Calculated properties

compound & space group & case & functional & elastic stiffness constant C33 [GPa] & elastic stiffness constant C44 [GPa] & ν_VRH & longitudinal wave speed c_L in a polycrystal [km/s] & polycrystalline shear wave velocity [km/s] & Debye temperature from elastic wave velocities [K] \\
\hline
BiSc4Se3 & No. 139 & - & DFT-r2SCAN & 188.0 & 27.95 & 0.268 & 4.828 & 2.717 & 320.2 \\
Cr7V & No. 123 & - & DFT-r2SCAN & 520.8 & 100.1 & 0.293 & 7.679 & 4.153 & 611.2 \\
Al7Ni3Pt2Co2 & No. 123 & - & DFT-r2SCAN & 223.9 & 122.7 & 0.332 & 5.862 & 2.943 & 425.0 \\
Bi3Ga3Au4 & No. 156 & on the lattice of Au4Ga3Sb3 & DFT-PBEsol & 141.1 & 12.20 & 0.438 & 3.229 & 1.073 & 130.3 \\
Sn2BiKO6 & No. 146 & - & DFT-HSE06 & 206.9 & 72.62 & 0.268 & 5.657 & 3.187 & 443.4 \\
In4AgCu2 & No. 166 & - & DFT-PBEsol & 128.8 & 33.97 & 0.345 & 3.664 & 1.784 & 218.8 \\
ScCdPS & No. 160 & on the lattice of CdInPS & DFT-PBEsol & 94.61 & 9.22 & 0.408 & 4.620 & 1.823 & 209.9 \\
Rh3Cu2 & R-3m & - & DFT-PBEsol & 396.9 & 95.35 & 0.292 & 5.844 & 3.165 & 449.5 \\
Sr4PBiO & I4mm & - & DFT-PBEsol & 77.69 & 25.12 & 0.237 & 4.049 & 2.379 & 256.5 \\
LiCd2GaTe4 & I-42m & on the lattice of LiCd2InTe4 & DFT-PBEsol & 42.05 & 18.61 & 0.290 & 3.009 & 1.637 & 168.9 \\
GaInY4N2 & No. 187 & - & DFT-HSE06 & 177.1 & 60.52 & 0.235 & 5.490 & 3.231 & 389.9 \\
Nb2W3Ta2 & No. 166 & - & DFT-HSE06 & 286.0 & 75.39 & 0.398 & 4.533 & 1.868 & 245.6 \\